NiCo₃ (P6̄m2)
functional: GGA-PBEsol
energy of formation: 0.00 eV/atom